Computed values

* amorphous InGaZnO4 with a low mass density of 5.53 g cm⁻³, O atom (bonded to 3 In; 2.90 Å from the defect) at an O vacancy (charge +2; the missing O was bonded to 3 In and 1 Ga; nearest metals Ga at 2.1 Å, In at 2.3 Å, In at 2.6 Å, In at 2.6 Å and Ga at 3.3 Å): LAK on r²SCAN geometries (remark: such values missed their lab check; a learned potential made the glass; includes a lasting rearrangement of the glass) C_Q (e²qQ/h) of ¹⁷O 3.67 MHz